Calculated properties

LaRuF$_6$ (space group Fm$\bar{3}$m, #225) was studied in r²SCAN, where its average Bader volume of La equals 19.7 Å^3, its average Bader volume of Ru equals 12.4 Å^3 and its average Bader volume of F equals 16.8 Å^3.